{"formula": "zircon-type HfSiO4", "case": "H_i center, charge -1, C2h symmetry, local vibrational mode: the highest of 2", "xc": "r2SCAN", "KE(defect H)/KE(mode)": 0.97, "polar angle θ of the displacement relative to c (defect H) [degrees]": 60}
{"formula": "sapphire (Al2O3)", "case": "(La_Al–C_O) defect complex, charge 0, C1 symmetry, local vibrational mode: the 2nd highest of 2, mainly a stretch of Al-C", "xc": "r2SCAN", "remark": "may lie within the host's longitudinal optical band", "KE(defect C)/KE(mode)": 0.34, "kinetic energy distribution (KED) fraction for the more strongly contributing of 2 Al atoms located 1.90 Å from the defect C": 0.18, "fraction of the mode's kinetic energy on a nearby O atom": 0.09, "kinetic energy distribution (KED) fraction for the more weakly contributing of 2 Al atoms located 1.90 Å from the defect C": 0.02, "polar angle θ of the displacement relative to c (defect C) [degrees]": 63}
{"formula": "4H-SiC", "case": "N_i center, 4H polytype, charge +1, C1 but nearly Cs symmetry, local vibrational mode: the 2nd highest of 3, mostly of atoms other than the defect's N", "xc": "r2SCAN", "remark": "may lie within the host's longitudinal optical band", "squared amplitude of the normalized mass-weighted eigenvector on a C atom 1.32 Å from the defect N": 0.72, "squared amplitude of the normalized mass-weighted eigenvector on a nearby Si atom (larger value of 2 such atoms)": 0.11, "fractional contribution of a nearby silicon atom to the kinetic energy of the mode (lesser of 2 such contributions)": 0.11}
{"formula": "diamond-cubic Ge", "sg": "Fd-3m, cubic", "case": "(Si_Ge–N_Ge) defect complex, at the measured lattice, charge 0, Cs symmetry, local vibrational mode: the highest of 5, shared by the defect's Si and N", "xc": "r2SCAN", "KE(defect N)/KE(mode)": 0.75, "KE(defect Si)/KE(mode)": 0.24, "angle of the mode eigenvector to a ⟨111⟩ axis at the defect's nitrogen atom [degrees]": 16}
{"formula": "diamond cubic Si", "case": "(Cl_i–C_Si) defect complex, charge -1, Cs but nearly C3v symmetry, local vibrational mode: the highest of 3", "xc": "r2SCAN", "KE(defect C)/KE(mode)": 0.80, "kinetic energy fraction of the mode localized on the larger contributor of the 2 Si neighbors at 1.90 Å from the defect C": 0.11, "fraction of the mode's kinetic energy on a Si atom 1.90 Å from the defect's C atom (smaller fraction of 2 such atoms)": 0.09, "angle of the mode eigenvector to a ⟨110⟩ axis at the defect's carbon atom [degrees]": 5}
{"formula": "quartz (SiO2)", "sg": "P3221, trigonal", "case": "(P_Si–C_Si) defect complex, charge +1, C1 symmetry, local vibrational mode: the 4th highest of 4, in a phonon gap", "xc": "r2SCAN", "kinetic energy distribution (KED) fraction for the more strongly contributing of 2 O atoms located 1.57 Å from the defect P": 0.43, "kinetic energy distribution (KED) fraction for the more weakly contributing of 2 O atoms located 1.57 Å from the defect P": 0.20, "KE(defect P)/KE(mode)": 0.13}
{"formula": "beta-Si3N4", "sg": "P63/m", "case": "interstitial C, charge +3, Cs symmetry, local vibrational mode: the 3rd highest of 3, in a phonon gap", "xc": "r2SCAN", "remark": "may lie within the host's longitudinal optical band", "kinetic energy distribution (KED) fraction for the more strongly contributing of 2 N atoms located 1.44 Å from the defect C": 0.23, "kinetic energy distribution (KED) fraction for the more weakly contributing of 2 N atoms located 1.44 Å from the defect C": 0.21, "KE(defect C)/KE(mode)": 0.12, "normalized kinetic energy distribution (KED) weight in the mode for a neighboring N atom 1.42 Å away from the defect's C": 0.06, "kinetic energy fraction of the mode localized on the larger contributor of the 2 Si neighbors at 2.18 Å from the defect C": 0.03, "fraction of the mode's kinetic energy on a Si atom 2.18 Å from the defect's C atom (smaller fraction of 2 such atoms)": 0.02}
{"formula": "indium gallium zinc oxide (InGaZnO4)", "sg": "P2/m, monoclinic", "case": "N_i center, Ga and Zn ordered in rows, charge +2, C1 symmetry, local vibrational mode: the 3rd highest of 3 found about its light atoms, mostly of atoms other than the defect's N", "xc": "r2SCAN", "remark": "further local modes may be missing", "normalized kinetic energy distribution (KED) weight in the mode for a neighboring O atom 1.37 Å away from the defect's N": 0.45, "normalized kinetic energy distribution (KED) weight in the mode for a neighboring O atom 1.34 Å away from the defect's N": 0.37, "KE(defect N)/KE(mode)": 0.04}
{"formula": "m-ZrO2", "case": "(C_O–Al_Zr) defect complex, charge +3, at a 3-fold site of O, C1 symmetry, local vibrational mode: the 3rd highest of 3", "xc": "r2SCAN", "remark": "may lie within the host's longitudinal optical band", "normalized kinetic energy distribution (KED) weight in the mode for a neighboring O atom 1.31 Å away from the defect's C": 0.34, "normalized kinetic energy distribution (KED) weight in the mode for a neighboring O atom 1.27 Å away from the defect's C": 0.33, "KE(defect C)/KE(mode)": 0.20, "KE(defect Al)/KE(mode)": 0.09}
{"formula": "wurtzite GaN", "case": "(H_i–O_N) defect complex, charge 0, Cs symmetry, local vibrational mode: the 4th highest of 4, in a phonon gap", "xc": "r2SCAN", "squared amplitude of the normalized mass-weighted eigenvector on a Ga atom 2.10 Å from the defect H": 0.02, "polar angle θ of the displacement relative to c (defect O) [degrees]": 51}
{"formula": "molybdenite (MoS2)", "sg": "P63/mmc, hexagonal", "case": "(Nb_Mo–N_S) defect complex, 2H polytype, at the measured lattice, charge 0, Cs symmetry, local vibrational mode: the 3rd highest of 4", "xc": "r2SCAN", "KE(defect N)/KE(mode)": 0.93, "kinetic energy fraction of the mode localized on the larger contributor of the 2 Mo neighbors at 1.99 Å from the defect N": 0.02, "fraction of the mode's kinetic energy on a Mo atom 1.99 Å from the defect's N atom (smaller fraction of 2 such atoms)": 0.02, "polar angle θ of the displacement relative to c (defect N) [degrees]": 90}
{"formula": "m-HfO2", "case": "(N_i–Sn_Hf) defect complex, charge +2, C1 symmetry, local vibrational mode: the highest of 2", "xc": "r2SCAN", "KE(defect N)/KE(mode)": 0.63, "normalized kinetic energy distribution (KED) weight in the mode for a neighboring O atom 1.35 Å away from the defect's N": 0.26, "normalized kinetic energy distribution (KED) weight in the mode for a neighboring O atom 1.38 Å away from the defect's N": 0.10}
{"formula": "zinc-blende InP", "sg": "F-43m, cubic", "case": "(S_P–C_P) defect complex, charge 0, Cs symmetry, local vibrational mode: the highest of 3, mainly a stretch of In-C", "xc": "r2SCAN", "KE(defect C)/KE(mode)": 0.95, "normalized kinetic energy distribution (KED) weight in the mode for a neighboring In atom 2.21 Å away from the defect's C": 0.03, "angle of the mode eigenvector to a ⟨111⟩ axis at the defect's carbon atom [degrees]": 27}
{"formula": "monoclinic Ga2O3", "case": "(Ga_i–N_O) defect complex, charge +2, at a 3-fold site of O and a 4-fold site of Ga, C1 but nearly Cs symmetry, local vibrational mode: the only one, mainly a stretch of Ga-N", "xc": "r2SCAN", "KE(defect N)/KE(mode)": 0.78, "squared amplitude of the normalized mass-weighted eigenvector on a Ga atom 1.80 Å from the defect N": 0.07}
{"formula": "C", "sg": "Fd-3m, cubic", "case": "(H_i–Be_C) defect complex, charge -1, Cs symmetry, local vibrational mode: the 3rd highest of 3", "xc": "r2SCAN", "KE(defect Be)/KE(mode)": 0.41, "kinetic energy fraction of the mode localized on the larger contributor of the 2 C neighbors at 1.58 Å from the defect Be": 0.19, "fraction of the mode's kinetic energy on a C atom 1.58 Å from the defect's Be atom (smaller fraction of 2 such atoms)": 0.19, "KE(defect H)/KE(mode)": 0.06, "angle of the mode eigenvector to a ⟨110⟩ axis at the defect's beryllium atom [degrees]": 1}
{"formula": "zinc-blende ZnSe", "sg": "F-43m", "case": "vacancy of Se next to interstitial H, charge +1, C2v symmetry, local vibrational mode: the 2nd highest of 3, a bend or wag of H across its bonds to Zn and Zn", "xc": "r2SCAN", "KE(defect H)/KE(mode)": 0.99, "angle of the mode eigenvector to a ⟨100⟩ axis at the defect's hydrogen atom [degrees]": 0}
{"formula": "hexagonal La2O3", "sg": "P-3m1, trigonal", "case": "H_i center, charge +1, Cs symmetry, local vibrational mode: the 2nd highest of 3, a bend or wag of H across its bond to O", "xc": "r2SCAN", "remark": "the structure may be metastable in r2SCAN", "KE(defect H)/KE(mode)": 0.99, "polar angle θ of the displacement relative to c (defect H) [degrees]": 90}
{"formula": "wurtzite AlN", "case": "Al_i center, charge +1, Cs symmetry, local vibrational mode: the only one, mostly of atoms other than the defect's Al", "xc": "r2SCAN", "remark": "may lie within the host's longitudinal optical band", "normalized kinetic energy distribution (KED) weight in the mode for a neighboring N atom 1.82 Å away from the defect's Al": 0.51, "KE(defect Al)/KE(mode)": 0.07}